Calculations on Cu$_{2}$O (Pn$\bar{3}$m) (sheared by +1.5% between the [110] and [001] axes) with PET-OMat-S+D3(BJ) (machine-learned potential) yield an energy relative to the unstrained structure of 0.037 meV per atom and a τ of 0.065 GPa. Calculations on BeZnSeTe (R3m) (uniaxially strained by +4.5% along [1$\bar{1}$00], zero transverse strain) with MACE-MPA-0 (machine-learned potential) yield an energy relative to the unstrained structure of 15.59 meV per atom and a stress along the uniaxial loading direction (positive for tension) of 4.592 GPa. Calculations on ZnO (sheared by +6.75% between the [0001] and [1$\bar{1}$00] axes) with Tersoff (force field) yield an energy relative to the unstrained structure of 6.085 meV per atom and a τ of 1.917 GPa. Calculations on Rb$_{2}$SeCl$_{4}$IBr (I4mm) (ε$_{biax}$ = +1.2% in the (110) plane) with GGA-PBEsol yield an energy relative to the unstrained structure of 0.564 meV per atom and a half-trace of the in-plane stress tensor (compression negative) of 0.235 GPa. With PET-MAD-S 1.6 (machine-learned potential), we obtain for ordered Cd$_{0.25}$Zn$_{0.75}$S (Amm2) (ε$_{biax}$ = +1.6% in the (001) plane) an energy relative to the unstrained structure of 2.445 meV per atom and a half-trace of the in-plane stress tensor (compression negative) of 1.152 GPa. Calculations on Zn$_{3}$Se$_{2}$Te (Imm2) (ε$_{biax}$ = +3% in the (001) plane) with Stillinger-Weber (force field) yield an energy relative to the unstrained structure of 14.14 meV per atom and a half-trace of the in-plane stress tensor (compression negative) of 2.936 GPa. Calculations on Na$_{2}$ThP$_{2}$ (P$\bar{3}$m1) (uniaxially strained by +4.5% along [0001], zero transverse strain) with GGA-PBEsol yield an energy relative to the unstrained structure of 7.555 meV per atom and a stress along the uniaxial loading direction (positive for tension) of 1.989 GPa. Calculations on 3R-WS$_{2}$ (ε$_{biax}$ = -1.2% in the (0001) plane) with r²SCAN+D3(BJ) yield an energy relative to the unstrained structure of 5.286 meV per atom and a half-trace of the in-plane stress tensor (compression negative) of -3.908 GPa. With r²SCAN, we obtain for ordered Mg$_{0.25}$Hg$_{0.25}$Zn$_{0.5}$Se (P$\bar{4}$m2) (ε$_{biax}$ = -1.5% in the (001) plane) an energy relative to the unstrained structure of 2.166 meV per atom and a half-trace of the in-plane stress tensor (compression negative) of -0.932 GPa. With revTPSS, we obtain for YSc$_{2}$InN$_{4}$ (Cmmm) (ε$_{biax}$ = +1% in the (001) plane) an energy relative to the unstrained structure of 2.750 meV per atom and a half-trace of the in-plane stress tensor (compression negative) of 3.828 GPa. With vdW-DF, we obtain for MgTe (R$\bar{3}$m) (uniaxially strained by +2% along [11$\bar{2}$0], zero transverse strain) an energy relative to the unstrained structure of 2.108 meV per atom and a stress along the uniaxial loading direction (positive for tension) of 0.914 GPa. With HSE, we obtain for Ca2N2S (C2/c) (+1.6% uniaxial strain along [010]) an energy relative to the unstrained structure of 0.587 meV per atom and a stress along the uniaxial loading direction (positive for tension) of 0.645 GPa. With r²SCAN+D3(BJ)-ATM, we obtain for ordered Sb$_{2}$S$_{1.5}$Se$_{0.5}$Te (R3m) (sheared by +1.8% between the [11$\bar{2}$0] and [1$\bar{1}$00] axes) an energy relative to the unstrained structure of 0.679 meV per atom and a τ of 0.435 GPa. With MACE-MPA-0 (machine-learned potential), we obtain for ZnCrF6 (R-3) (+1.2% uniaxial strain along [0001]) an energy relative to the unstrained structure of 0.362 meV per atom and a stress along the uniaxial loading direction (positive for tension) of 0.723 GPa. With PET-OMat-S (machine-learned potential), we obtain for CsSbCl$_{6}$ (R$\bar{3}$) (ε$_{biax}$ = +2.4% in the (0001) plane) an energy relative to the unstrained structure of 0.697 meV per atom and a half-trace of the in-plane stress tensor (compression negative) of 0.142 GPa. Calculations on Na$_{2}$MgZrSe$_{4}$ (P2/m) ((010) in-plane biaxial strain of +1%, no out-of-plane cell relaxation) with r²SCAN yield an energy relative to the unstrained structure of 1.469 meV per atom and a half-trace of the in-plane stress tensor (compression negative) of 0.996 GPa. Calculations on AlB$_{3}$N$_{4}$ (Cm) ([100] axis strained uniaxially by -0.8%) with r²SCAN+rVV10 yield an energy relative to the unstrained structure of 0.458 meV per atom and a stress along the uniaxial loading direction (positive for tension) of -1.738 GPa. With GGA-PBEsol, we obtain for SnZn4Se5 (Imm2) (+1% biaxial strain in the (001) plane) an energy relative to the unstrained structure of 0.756 meV per atom and a half-trace of the in-plane stress tensor (compression negative) of 0.488 GPa. Calculations on KClF$_{6}$ (R$\bar{3}$) ([11$\bar{2}$0] axis strained uniaxially by +0.75%) with r²SCAN yield an energy relative to the unstrained structure of 0.071 meV per atom and a stress along the uniaxial loading direction (positive for tension) of 0.212 GPa. With PET-MAD-S 1.6 (machine-learned potential), we obtain for SrZn$_{2}$F$_{6}$ (P$\bar{3}$1m) ([1$\bar{1}$00] axis strained uniaxially by -1%) an energy relative to the unstrained structure of 0.270 meV per atom and a stress along the uniaxial loading direction (positive for tension) of -0.606 GPa. With rev-vdW-DF2, we obtain for NaZnSeH (R-3m) (+1.5% biaxial strain in the (11-20) plane, other dimensions held) an energy relative to the unstrained structure of 1.776 meV per atom and a half-trace of the in-plane stress tensor (compression negative) of 1.054 GPa. Calculations on ordered Si$_{0.75}$Ge$_{0.25}$TeI (P1) ((010) in-plane biaxial strain of -2.25%, no out-of-plane cell relaxation) with r²SCAN+D3(BJ) yield an energy relative to the unstrained structure of 4.024 meV per atom and a half-trace of the in-plane stress tensor (compression negative) of -0.873 GPa. With GGA-PBEsol, we obtain for LaMoN$_{3}$ (Pmc2$_{1}$) (uniaxially strained by +1.6% along [010], zero transverse strain) an energy relative to the unstrained structure of 2.931 meV per atom and a stress along the uniaxial loading direction (positive for tension) of 4.454 GPa. Calculations on Mo3WO12 (Cm) (-2.4% biaxial strain in the (001) plane) with GGA-PBEsol yield an energy relative to the unstrained structure of 10.56 meV per atom and a half-trace of the in-plane stress tensor (compression negative) of -5.474 GPa. Calculations on Rb$_{2}$AgRhH$_{6}$ (P$\bar{3}$m1) (ε$_{biax}$ = -1.5% in the (0001) plane) with LDA yield an energy relative to the unstrained structure of 1.245 meV per atom and a half-trace of the in-plane stress tensor (compression negative) of -0.846 GPa. Calculations on Ca$_{2}$Os$_{2}$Ge$_{2}$C (C2/m) (sheared by +2.4% between the [010] and [001] axes) with PET-OMAD-S (machine-learned potential) yield an energy relative to the unstrained structure of 1.803 meV per atom and a τ of 1.336 GPa. With GGA-PBEsol, we obtain for chalcopyrite BeSiN$_{2}$ (ε$_{biax}$ = +1.5% in the (100) plane) an energy relative to the unstrained structure of 4.487 meV per atom and a half-trace of the in-plane stress tensor (compression negative) of 5.878 GPa. Calculations on CsKPbF6 (P3m1) (-3% biaxial strain in the (0001) plane) with OFR2 yield an energy relative to the unstrained structure of 5.371 meV per atom and a half-trace of the in-plane stress tensor (compression negative) of -1.591 GPa. Calculations on CuAlTe2 (I-42d) (-1.6% biaxial strain in the (001) plane) with PBEsol+D3 yield an energy relative to the unstrained structure of 2.081 meV per atom and a half-trace of the in-plane stress tensor (compression negative) of -1.146 GPa. Calculations on RbHS (Cmcm) (ε$_{biax}$ = -1% in the (001) plane) with BEEF-vdW yield an energy relative to the unstrained structure of 0.512 meV per atom and a half-trace of the in-plane stress tensor (compression negative) of -0.223 GPa. Calculations on MgSO$_{4}$ (I$\bar{4}$) ([001] axis strained uniaxially by +1%) with OFR2 yield an energy relative to the unstrained structure of 0.062 meV per atom and a stress along the uniaxial loading direction (positive for tension) of 0.100 GPa. Calculations on SrAsH (P2$_{1}$/m) (ε$_{biax}$ = -1.6% in the (010) plane) with GGA-PBEsol yield an energy relative to the unstrained structure of 2.586 meV per atom and a half-trace of the in-plane stress tensor (compression negative) of -1.196 GPa.